Simulation summary

| Formula | Space group | Theory | Result |
|---|---|---|---|
| Pd6Ga2As | P-62m | r²SCAN | abs. cross section per particle volume (small sphere in water, 400–700 nm) 17 μm²/μm³; abs. cross section per particle volume (small sphere in water, 700–1350 nm) 6.9 μm²/μm³ |
| Mn6RuPt | P4/mmm | r2SCAN with spin–orbit coupling | magnetocrystalline anisotropy K 5.22 MJ/m³; magnetocrystalline anisotropy energy 0.61 meV per magnetic atom; magnetic anisotropy field H_K 17 T; magnetic hardness parameter √(K/(μ₀M_s²)) 3.30; upper bound on (BH)_max 120 kJ/m³; spin magnetization 0.78 T |
| ScPdAs | P-62m | r²SCAN | mean Bader charge on scandium atoms 1.62 e; mean Bader charge on palladium atoms -0.59 e; mean Bader charge on arsenic atoms -1.03 e |
| ZnSc6S5 | C2/m | HSE | calculated VBM–CBM gap 0.0 eV |
| PrNi2Sn2 | I4/mmm | r²SCAN | E_form -0.5 eV per atom |
| La2RuAgC | P4/mmm | r²SCAN | real part ε_1 of the complex permittivity for 633 nm light -5.8; ε_2 at 633 nm 20 |
| MgAg2Bi | P4/mmm | r²SCAN | C11 72.2 GPa; C12 65.3 GPa; C13 59.6 GPa; C33 82.2 GPa; C44 26.9 GPa; C66 22.5 GPa |
| Nb2CuAl3 | P6_3/mmc | r²SCAN | bulk elastic modulus 162 GPa |